DFT results

Crystal  System  Functional  Remark  Average angle between the molecular tails and the surface normal [°]
bare Ir(111) surface  ordered monolayer of the phosphonic acid C12H11O3P (R-PO(OH)2 → RPO3H* + ½ H2, R = biphenyl-4-yl), packing density 3.93 molecules/nm², 2 per supercell  rev-vdW-DF2  this kind of calculation missed its lab check; such tilts were far too large  34
bare Ag(111) surface  ordered monolayer of C6H6O (R-OH → RO* + ½ H2, R = phenyl), packing density 4.63 molecules/nm², 2 per supercell  rev-vdW-DF2  this kind of calculation missed its lab check; such tilts were far too large  6.5
bare Au(111) surface  ordered monolayer of the alcohol C4H10O (R-OH → RO* + ½ H2, R = butyl), packing density 3.92 molecules/nm², 2 per supercell  rev-vdW-DF2  this kind of calculation missed its lab check; such tilts were far too large; without the herringbone reconstruction  47.5
bare Pd(111) surface  ordered monolayer of the carboxylic acid C7H6O2 (R-COOH → RCOO* + ½ H2, R = phenyl), packing density 3.81 molecules/nm², 2 per supercell  rev-vdW-DF2  this kind of calculation missed its lab check; r2SCAN+rVV10's magnetism here may be an artefact; such tilts were far too large  7.5
bare Ru(10-10)  ordered monolayer of the carboxylic acid C13H26O2 (R-COOH → RCOO* + ½ H2, R = dodecyl), 3.49 molecules per nm², 2 per cell  rev-vdW-DF2  this kind of calculation missed its lab check; such tilts were far too large  52.5
clean (10-10) facet of GaN  ordered monolayer of the sulfonic acid C8H18O3S (R-SO3H → RSO3* + H*, R = octyl, H* on a surface anion), packing density 2.43 molecules/nm², 2 per supercell  rev-vdW-DF2  this kind of calculation missed its lab check; such tilts were far too large  62
bare tetragonal SrTiO3(001), TiO2-ended  ordered monolayer of the carboxylic acid C5H10O2 (R-COOH → RCOO* + H*, R = butyl, H* on a surface anion), 4.95 molecules per nm², 3 per cell  rev-vdW-DF2  this kind of calculation missed its lab check; such tilts were far too large  27.7
alpha-phase Al2O3 with a clean exposed (1-102) plane  ordered monolayer of the carboxylic acid C9H18O2 (R-COOH → RCOO* + H*, R = octyl, H* on a surface anion), packing density 2.74 molecules/nm², 2 per supercell  rev-vdW-DF2  this kind of calculation missed its lab check; such tilts were far too large  63
Ta-terminated (0001) face of θ-TaN  ordered monolayer of the thiol C18H38S (R-SH → RS* + ½ H2, R = octadecyl), packing density 3.84 molecules/nm², 2 per supercell  rev-vdW-DF2  this kind of calculation missed its lab check; such tilts were far too large  49
bare W(110) surface  ordered monolayer of the phosphonic acid C7H9O3P (R-PO(OH)2 → RPO3H* + ½ H2, R = benzyl), packing density 4.04 molecules/nm², 2 per supercell  rev-vdW-DF2  this kind of calculation missed its lab check; such tilts were far too large  53
bare Al(111) surface  ordered monolayer of the alkyne C20H38 (R-C≡CH → RCC* + ½ H2, R = octadecyl), packing density 4.15 molecules/nm², 2 per supercell  rev-vdW-DF2  this kind of calculation missed its lab check; such tilts were far too large  43
clean (110) facet of RuAl  ordered monolayer of the thiol C6HF5S (R-SH → RS* + ½ H2, R = pentafluorophenyl), packing density 3.99 molecules/nm², 2 per supercell  rev-vdW-DF2  this kind of calculation missed its lab check; r2SCAN+rVV10's magnetism here may be an artefact; such tilts were far too large; a packing with broken molecules is lower, so the layer may not last  27.5